Computed values

* BaMgAl₄CSe₆ in F4̄3m, cubic, (331) surface plane: r²SCAN (remark: may be polar) surface formation energy 0.80 J/m2